{"formula": "trigonal Al3 As4 In3 Sb2", "sg": "P3m1", "case": "-1% equibiaxial strain in (11-20)", "xc": "DFT-HSE06", "average volume per atom [A^3/atom]": 27.4}
{"formula": "TiMoVCrC2", "sg": "P4mm", "xc": "HSEsol", "average volume per atom [A^3/atom]": 10.7}
{"formula": "tetragonal Au1 Br6 Cs2 Cu1", "sg": "I4/mmm", "xc": "DFT-HSE06", "average volume per atom [A^3/atom]": 35.1}
{"formula": "monoclinic Bi2 Ca1 Zr1", "sg": "C2/m", "xc": "DFT-HSE06", "average volume per atom [A^3/atom]": 29.8}
{"formula": "rhombohedral S1 Se3 Tl3 V1", "sg": "R3m", "xc": "DFT-HSE06", "average volume per atom [A^3/atom]": 29.8}
{"formula": "La2InSi", "sg": "Amm2", "xc": "BEEF-vdW", "average volume per atom [A^3/atom]": 29.6}
{"formula": "rhombohedral Al2 As1 In3 P4", "sg": "R3m", "xc": "GFN1-xTB (tight binding)", "average volume per atom [A^3/atom]": 24.4}
{"formula": "trigonal Cu2 S2 Sr1", "sg": "P-3m1", "xc": "rev-vdW-DF2", "average volume per atom [A^3/atom]": 18.6}
{"formula": "cubic Mo2 Nb1 Ti1", "sg": "F-43m", "xc": "PET-OMAD-S (machine-learned potential)", "average volume per atom [A^3/atom]": 15.8}
{"formula": "CdHg4SeTe4", "sg": "R3m", "xc": "HSE12s", "average volume per atom [A^3/atom]": 34.0}
{"formula": "Cs2LiYI6", "sg": "Fm-3m", "xc": "DFT-r2SCAN", "average volume per atom [A^3/atom]": 43.3}
{"formula": "rhombohedral As1 Ge1 P1 Zn1", "sg": "R3m", "case": "at 1 GPa", "xc": "DFT-HSE06", "average volume per atom [A^3/atom]": 21.3}
{"formula": "monoclinic Ba2 Lu1 O6 W1", "sg": "C2/m", "xc": "r²SCAN+D3(BJ)-ATM", "average volume per atom [A^3/atom]": 14.3}
{"formula": "trigonal Ga2 In2 P1 Sb3", "sg": "P3m1", "case": "uniaxial [0001] strain of -0.8%", "xc": "DFT-r2SCAN", "average volume per atom [A^3/atom]": 29.6}
{"formula": "W2Ta3", "sg": "C2/m", "xc": "r²SCAN+SOC", "average volume per atom [A^3/atom]": 17.0}
{"formula": "Cd5SSe4", "sg": "I-4", "xc": "DFT-HSE06", "average volume per atom [A^3/atom]": 28.3}
{"formula": "YGa2AlAs4", "sg": "I-42m", "xc": "DFT-HSE06", "average volume per atom [A^3/atom]": 25.6}
{"formula": "delafossite YCuO2", "sg": "R-3m", "xc": "DFT-r2SCAN", "average volume per atom [A^3/atom]": 15.3}
{"formula": "LaAuAlSi2", "sg": "I4mm", "xc": "BLYP", "average volume per atom [A^3/atom]": 21.7}
{"formula": "V4SiGe3", "sg": "R3", "xc": "DFT-HSE06", "average volume per atom [A^3/atom]": 13.7}
{"formula": "cubic Al2 Co1 Fe1", "sg": "Fm-3m", "case": "at 15 GPa", "xc": "MS2", "average volume per atom [A^3/atom]": 10.7}
{"formula": "trigonal Ca2 Se3 Sn1", "sg": "P-3m1", "xc": "OFR2", "average volume per atom [A^3/atom]": 26.0}
{"formula": "orthorhombic Bi1 Te1 V1", "sg": "Pmn21", "xc": "DFT-r2SCAN", "remark": "not the ground state", "average volume per atom [A^3/atom]": 26.4}
{"formula": "rhombohedral Cd1 Sc1 Se2", "sg": "R-3m", "xc": "DFT-r2SCAN", "average volume per atom [A^3/atom]": 22.9}
{"formula": "tetragonal Al1 Ba1 Li1 Sb2", "sg": "I-4m2", "xc": "MACE-MPA-0 (machine-learned potential)", "average volume per atom [A^3/atom]": 28.5}
{"formula": "tetragonal Ca1 N1 O1 Y1", "sg": "P4/mmm", "xc": "DFT-HSE06", "average volume per atom [A^3/atom]": 14.2}
{"formula": "tetragonal Ga1 O2 S1 Y1", "sg": "P4mm", "xc": "SevenNet-0 (machine-learned potential)", "average volume per atom [A^3/atom]": 16.0}
{"formula": "tetragonal ordered Ta0.2Nb0.8", "sg": "I4/mmm", "xc": "PET-OMAD-S (machine-learned potential)", "average volume per atom [A^3/atom]": 17.6}
{"formula": "orthorhombic B4 V1 W1", "sg": "Immm", "xc": "DFT-HSE06", "average volume per atom [A^3/atom]": 8.2}
{"formula": "tetragonal Cd1 Cl2 F2 Rb2", "sg": "I4/mmm", "case": "at 4.5 GPa", "xc": "PET-MAD-S 1.6+D3(BJ) (machine-learned potential)", "average volume per atom [A^3/atom]": 20.9}
{"formula": "orthorhombic Pd1 Pt3 Si4 Ti2 Zr2", "sg": "Fmm2", "xc": "DFT-PBEsol", "average volume per atom [A^3/atom]": 17.6}
{"formula": "monoclinic Al1 As1 Ga3 Sb3", "sg": "Pm", "xc": "r²SCAN+SOC", "average volume per atom [A^3/atom]": 27.4}